Calculated properties

With r2SCAN+rVV10, we obtain for Hf1 Pu2 Rb3 Te6 [#12] a spin polarisation of current of 100 %.